Calculated properties

Hg3SeS (No. 11) was studied in r2SCAN+rVV10, where its energy above hull equals 93 meV/atom, its cohesive energy equals 1.71 eV/atom, its density equals 8.59 g/cm³ and its formation energy with spin-orbit coupling equals -0.104 eV/atom.